Computed values

Crystal & Space group & Case & Theory & Formation enthalpy [eV] \\
\hline
Ba2NiOsO6 & Fm-3m & neutral O vacancy, O-rich & DFT (r2SCAN) & 3.42 \\